Calculated properties

At the scalar-relativistic CCSD(T) level, an isolated pair of neutral Tc and Sn atoms (lowest electronic state found, head-on collision, by centre-of-mass energy) (remark: not checked against measurements; less sure, as one determinant describes the pair poorly) shows a minimum interatomic separation R_min in a collision at 1 eV of 2.008 Å and a minimum interatomic separation R_min in a collision at 3 eV of 1.914 Å.

At the scalar-relativistic PBE0 level, the Rh + Pb system (two neutral atoms in free space) (head-on approach along the lowest potential curve found, at the stated c.m. energy) (remark: not checked against measurements; lacks spin-orbit coupling, which matters here) shows a minimum interatomic separation R_min in a collision at 1 eV of 1.976 Å, a minimum interatomic separation R_min in a collision at 3 eV of 1.895 Å, a minimum interatomic separation R_min in a collision at 10 eV of 1.734 Å, a minimum interatomic separation R_min in a collision at 30 eV of 1.529 Å, a minimum interatomic separation R_min in a collision at 100 eV of 1.261 Å and a minimum interatomic separation R_min in a collision at 300 eV of 1.005 Å.

According to scalar-relativistic CCSD(T), the Nb + Pt system (two neutral atoms in free space) (head-on approach along the lowest potential curve found, at the stated c.m. energy) (remark: not checked against measurements) has a minimum interatomic separation R_min in a collision at 300 eV of 0.957 Å and a minimum interatomic separation R_min in a collision at 1000 eV of 0.725 Å.

At the scalar-relativistic CCSD(T) level, an isolated pair of neutral Zr and Os atoms (lowest electronic state found, head-on collision, by centre-of-mass energy) (remark: not checked against measurements) shows a minimum interatomic separation R_min in a collision at 300 eV of 0.942 Å.

At the scalar-relativistic PBE0 level, the P + Cl system (two neutral atoms in free space) (head-on approach along the lowest potential curve found, at the stated c.m. energy) (remark: not checked against measurements) shows a minimum interatomic separation R_min in a collision at 1000 eV of 0.4282 Å and a minimum interatomic separation R_min in a collision at 3000 eV of 0.2632 Å.

At the scalar-relativistic LDA level, the H + P system (two neutral atoms in free space) (head-on approach along the lowest potential curve found, at the stated c.m. energy) (remark: not checked against measurements) shows a minimum interatomic separation R_min in a collision at 1000 eV of 0.1138 Å and a minimum interatomic separation R_min in a collision at 3000 eV of 0.0518 Å.

According to scalar-relativistic LDA, the Cr + Ru system (two neutral atoms in free space) (head-on approach along the lowest potential curve found, at the stated c.m. energy) (remark: not checked against measurements) has a minimum interatomic separation R_min in a collision at 1 eV of 1.460 Å, a minimum interatomic separation R_min in a collision at 3 eV of 1.422 Å, a minimum interatomic separation R_min in a collision at 10 eV of 1.331 Å, a minimum interatomic separation R_min in a collision at 30 eV of 1.193 Å, a minimum interatomic separation R_min in a collision at 100 eV of 0.991 Å and a minimum interatomic separation R_min in a collision at 300 eV of 0.794 Å.

At the scalar-relativistic LDA level, an isolated pair of neutral S and Ir atoms (lowest electronic state found, head-on collision, by centre-of-mass energy) (remark: not checked against measurements; lacks spin-orbit coupling, which matters here) shows a minimum interatomic separation R_min in a collision at 1 eV of 1.545 Å, a minimum interatomic separation R_min in a collision at 3 eV of 1.507 Å, a minimum interatomic separation R_min in a collision at 10 eV of 1.410 Å, a minimum interatomic separation R_min in a collision at 30 eV of 1.257 Å and a minimum interatomic separation R_min in a collision at 100 eV of 1.037 Å.

According to scalar-relativistic LDA, the C + Hf system (two neutral atoms in free space) (head-on approach along the lowest potential curve found, at the stated c.m. energy) (remark: not checked against measurements; lacks spin-orbit coupling, which matters here) has a minimum interatomic separation R_min in a collision at 1 eV of 1.336 Å, a minimum interatomic separation R_min in a collision at 3 eV of 1.291 Å, a minimum interatomic separation R_min in a collision at 10 eV of 1.187 Å, a minimum interatomic separation R_min in a collision at 30 eV of 1.035 Å and a minimum interatomic separation R_min in a collision at 100 eV of 0.828 Å.

At the scalar-relativistic Hartree-Fock level, the B + Co system (two neutral atoms in free space) (head-on approach along the lowest potential curve found, at the stated c.m. energy) (remark: not checked against measurements) shows a minimum interatomic separation R_min in a collision at 10 eV of 1.150 Å, a minimum interatomic separation R_min in a collision at 30 eV of 0.907 Å, a minimum interatomic separation R_min in a collision at 100 eV of 0.684 Å, a minimum interatomic separation R_min in a collision at 300 eV of 0.4994 Å, a minimum interatomic separation R_min in a collision at 1000 eV of 0.3151 Å and a minimum interatomic separation R_min in a collision at 3000 eV of 0.194 Å.

At the scalar-relativistic CCSD(T) level, the O + Sn system (two neutral atoms in free space) (head-on approach along the lowest potential curve found, at the stated c.m. energy) (remark: not checked against measurements) shows a minimum interatomic separation R_min in a collision at 1 eV of 1.423 Å, a minimum interatomic separation R_min in a collision at 3 eV of 1.384 Å, a minimum interatomic separation R_min in a collision at 10 eV of 1.290 Å, a minimum interatomic separation R_min in a collision at 30 eV of 1.140 Å, a minimum interatomic separation R_min in a collision at 100 eV of 0.906 Å and a minimum interatomic separation R_min in a collision at 300 eV of 0.679 Å.

At the scalar-relativistic Hartree-Fock level, the O + La system (two neutral atoms in free space) (head-on approach along the lowest potential curve found, at the stated c.m. energy) (remark: not checked against measurements; the basis may hold a barely bound electron too tightly) shows a minimum interatomic separation R_min in a collision at 3000 eV of 0.3129 Å.

According to scalar-relativistic LDA, an isolated pair of neutral Cs and Hg atoms (lowest electronic state found, head-on collision, by centre-of-mass energy) (remark: not checked against measurements) has a minimum interatomic separation R_min in a collision at 1000 eV of 0.783 Å and a minimum interatomic separation R_min in a collision at 3000 eV of 0.576 Å.

According to scalar-relativistic r2SCAN, an isolated pair of neutral Si and Hg atoms (lowest electronic state found, head-on collision, by centre-of-mass energy) (remark: not checked against measurements) has a minimum interatomic separation R_min in a collision at 1 eV of 1.948 Å, a minimum interatomic separation R_min in a collision at 3 eV of 1.808 Å, a minimum interatomic separation R_min in a collision at 10 eV of 1.583 Å, a minimum interatomic separation R_min in a collision at 30 eV of 1.337 Å, a minimum interatomic separation R_min in a collision at 100 eV of 1.063 Å and a minimum interatomic separation R_min in a collision at 300 eV of 0.827 Å.

According to scalar-relativistic r2SCAN, the Al + Os system (two neutral atoms in free space) (head-on approach along the lowest potential curve found, at the stated c.m. energy) (remark: not checked against measurements; lacks spin-orbit coupling, which matters here) has a minimum interatomic separation R_min in a collision at 1 eV of 1.754 Å, a minimum interatomic separation R_min in a collision at 3 eV of 1.678 Å, a minimum interatomic separation R_min in a collision at 10 eV of 1.509 Å, a minimum interatomic separation R_min in a collision at 30 eV of 1.289 Å and a minimum interatomic separation R_min in a collision at 100 eV of 1.023 Å.

According to scalar-relativistic CCSD(T), the Al + Cr system (two neutral atoms in free space) (head-on approach along the lowest potential curve found, at the stated c.m. energy) (remark: not checked against measurements; less sure, as one determinant describes the pair poorly) has a minimum interatomic separation R_min in a collision at 10 eV of 1.444 Å, a minimum interatomic separation R_min in a collision at 30 eV of 1.171 Å and a minimum interatomic separation R_min in a collision at 100 eV of 0.908 Å.